Calculated properties

## the reaction MoHO2Cl* → MoO2Cl* + H* on Mo(110)
r²SCAN+rVV10//rev-vdW-DF2 results
remark: this method puts whole depositions too far uphill
energy change of the surface reaction, each species adsorbed on its own: -0.26 eV

## amorphous Si28B24N54C8H10 cell representing SiBCN with 8 at.% H, reaction B-C + H2 → B-H + H-C of one molecule with one B-C bond, at one 1.42 Å bond picked for a low product, with the attacked B bonded to 1 N and 1 C, and the leaving C to 1 B and 2 Si at angles of 117° and 125° to the bond
r²SCAN on r²SCAN+rVV10 geometries results
remark: the same calculation in r2SCAN+rVV10 missed its lab check on reaction energies; the glass is a bond-switching model; other bonds change too; this glass's gap and easiest reactions may be those of defects; the attacked bond doesn't fully break
net reaction energy E_rxn (reference: molecule in vacuum and empty glass matrix, negative values favorable): -1.16 eV

## Nb(110) + 0.8 F nm⁻² (terrace), etch step *NbOF + *F → NbOF2(g) (the Nb is an adatom, and takes F from the terrace), periodic surface cell, 1.23 nm² in area
rev-vdW-DF2//r²SCAN+rVV10 results
remark: not checked against measurements
energy of reaction to the adsorbed products, desorption energy not included: 0.52 eV

## the reaction CH2CCH2* → CH2CCH* + H* on Cu(111)
optB88-vdW//rev-vdW-DF2 results
remark: not checked against measurements
energy change of the surface reaction, each species adsorbed on its own: 0.25 eV